First-principles data

pristine TiN(100), reaction ZnEt2 → C4H9Zn* + H* (by C-H scission, on the surface's metal atoms; ZnEt2 = diethylzinc), 1.16 nm² cell, gas at 10 Pa by transition-state theory on rev-vdW-DF2//r2SCAN+rVV10 (remark: this method missed its lab check on sticking probabilities) -> Arrhenius activation energy of the reaction from the adsorbed state at 250 °C 1.62 eV, decadic logarithm of the rate coefficient in s⁻¹ for reaction out of the adsorbed state at 250 °C -3.0, log10 of the rate constant of the reverse reaction in s⁻¹ at 250 °C 6.4, log10 of the reaction probability at 250 °C -12.3
amorphous Si3N4 with 4.3 NH2 and 4.3 NH per nm², reaction N-H* + Hf(OiPr)4 → N-Hf(OiPr)3* + iPrOH (Hf(OiPr)4 = tetraisopropoxohafnium) at a full inhibitor layer of acetic acid (bound by AcOH + NH2* → C2H3O2* + NH3; 4.3 per nm²), less one molecule per cell,, 1.16 nm² cell, gas at 10 Pa by transition-state theory on ωB97M-V//r2SCAN+rVV10 (remark: not checked against measurements; crowded by its periodic images; its edge-sharing tetrahedra may be unusually reactive; one patch of a glass that a learned potential made; the slab has a lower form; with estimated vibrations) -> Arrhenius activation energy of the reaction from the adsorbed state at 250 °C 1.04 eV, decadic logarithm of the rate coefficient in s⁻¹ for reaction out of the adsorbed state at 250 °C 3.1
non-crystalline SiO<sub>2</sub> with 4.1 surface OH groups per square nanometer, reaction O-H* + RuCp2 → O-Ru(C5H5)* + CpH (RuCp2 = bis(cyclopentadienyl)ruthenium) at a full inhibitor layer of acetic acid (bound by AcOH + OH* → C2H3O2* + H2O; 3.4 per nm²), less one molecule per cell,, 1.45 nm² cell, gas at 10 Pa by transition-state theory on r2SCAN+rVV10 (remark: not checked against measurements; one patch of a glass that a learned potential made; the slab has a lower form; with estimated vibrations) -> Arrhenius activation energy of the reaction from the adsorbed state at 250 °C 2.22 eV, lg(A/s⁻¹) for the forward reaction of the adsorbed reactant, T = 250 °C 11.6, decadic logarithm of the rate coefficient in s⁻¹ for reaction out of the adsorbed state at 250 °C -9.8, log10 of the rate constant of the reverse reaction in s⁻¹ at 250 °C 3.1, −k<sub>B</sub> d ln k<sub>des</sub>/d(1/T) of the gaseous product at 250 °C 1.19 eV, log10 of the prefactor of desorption of the gaseous product in s⁻¹ at 250 °C 18.0
non-crystalline Al<sub>2</sub>O<sub>3</sub> with 7.2 surface OH groups per square nanometer, reaction [C2H3O2]* + WF6 → F* + [C2H3O2]WF5* at a full inhibitor layer of acetic acid (bound by AcOH + OH* → C2H3O2* + H2O; 5.4 per nm²), 1.11 nm² cell, gas at 10 Pa by transition-state theory on HSE06-D3(BJ)//r2SCAN+rVV10 (remark: not checked against measurements; an unconfirmed saddle; one patch of a glass that a learned potential made; other bonds change too; the reference layer relaxed to a lower form; the slab has a lower form; with estimated vibrations) -> Arrhenius activation energy of the reaction from the adsorbed state at 400 °C 1.63 eV, decadic logarithm of the rate coefficient in s⁻¹ for reaction out of the adsorbed state at 400 °C 1.0, log10 of the rate constant of the reverse reaction in s⁻¹ at 400 °C 6.2, log₁₀ of the forward reaction rate per surface site (s⁻¹) at 400 °C, back reaction ignored -10.0
clean (110) surface of tungsten, reaction SiH(NMe2)3 → Si(NMe2)3* + H* (SiH(NMe2)3 = tris(dimethylamino)silane) at a full inhibitor layer of aniline (bound by aniline → C6H6N* + ½ H2; 2.0 per nm²), 1.48 nm² cell, gas at 10 Pa by transition-state theory on rev-vdW-DF2//r2SCAN+rVV10 (remark: not checked against measurements; its electronic state is in doubt; with estimated vibrations) -> Arrhenius activation energy of the reaction from the adsorbed state at 250 °C 0.60 eV, decadic logarithm of the rate coefficient in s⁻¹ for reaction out of the adsorbed state at 250 °C 4.6
bare Ru(0001), reaction Ru(EtCp)2 → C14H17Ru* + H* (by C-H scission; Ru(EtCp)2 = bis(ethylcyclopentadienyl)ruthenium) at a full inhibitor layer of 1,3-dimethylimidazol-2-ylidene (bound by IMe → C5H7N2* + ½ H2; 3.8 per nm²), less one molecule per cell,, 1.57 nm² cell, gas at 10 Pa by transition-state theory on r2SCAN+rVV10 (remark: not checked against measurements; with estimated vibrations) -> Arrhenius activation energy of the reaction from the adsorbed state at 250 °C 0.69 eV, lg(A/s⁻¹) for the forward reaction of the adsorbed reactant, T = 250 °C 12.8, decadic logarithm of the rate coefficient in s⁻¹ for reaction out of the adsorbed state at 250 °C 6.2, log10 of the rate constant of the reverse reaction in s⁻¹ at 250 °C 7.2, log10 of the reaction probability at 250 °C -3.3
amorphous MoO<sub>3</sub> with 4.1 OH/nm² (model of the native oxide on Mo), reaction O-H* + Ru(chd)(CO)3 → O-Ru(CO)3(chd·H)* (Ru(chd)(CO)3 = tricarbonyl(1,3-cyclohexadiene)ruthenium), 1.46 nm² cell, gas at 10 Pa by transition-state theory on HSE06-D3(BJ)//r2SCAN+rVV10 (remark: r2SCAN+rVV10 missed its lab check on sticking probabilities; an electron probably moves on adsorption; one patch of a glass that a learned potential made; with estimated vibrations) -> Arrhenius activation energy of the reaction from the adsorbed state at 250 °C 0.64 eV, decadic logarithm of the rate coefficient in s⁻¹ for reaction out of the adsorbed state at 250 °C 6.4, log₁₀ of the forward reaction rate per surface site (s⁻¹) at 250 °C, back reaction ignored -0.1
clean (111) surface of copper, reaction MoOCl4 → MoOCl3* + Cl*, 0.88 nm² cell, gas at 10 Pa by transition-state theory on optB88-vdW//r2SCAN+rVV10 (remark: r2SCAN+rVV10 missed its lab check on sticking probabilities) -> Arrhenius activation energy of the reaction from the adsorbed state at 250 °C 0.35 eV, decadic logarithm of the rate coefficient in s⁻¹ for reaction out of the adsorbed state at 250 °C 9.5, log10 of the rate constant of the reverse reaction in s⁻¹ at 250 °C 8.8, log₁₀ of the forward reaction rate per surface site (s⁻¹) at 250 °C, back reaction ignored 4.2